Simulation summary

Q: What does r2SCAN+rVV10 give for Ta(NtBu)(NEt2)3 adsorbed on bare TiN(111), ending in Ti (coverage 0.68 per nm², intact) (remark: the slab's magnetism is unchecked; the slab's magnetism is probably much exaggerated; at best metastable, as a reacted form is lower in r2SCAN+rVV10)?
A: The shortest Ta_ads–Ti_surf bond distance is 2.89 Å, the shortest C_ads–Ti_surf bond distance is 2.48 Å, the shortest N_ads–Ti_surf bond distance is 2.18 Å, the shortest H_ads–Ti_surf bond distance is 2.07 Å, the largest Δd(Ta-N) on adsorption is 0.239 Å and the largest Δd(C-H) on adsorption is 0.065 Å.